DFT results

Compound  Symmetry  System  Method  Remark  WF [eV]
AuAg5Zn6  C2/m  (100) facet, 20.3 Å film  HSE06 hybrid DFT  doubtful: the k-mesh, or the interpolation on it, may be too coarse  4.60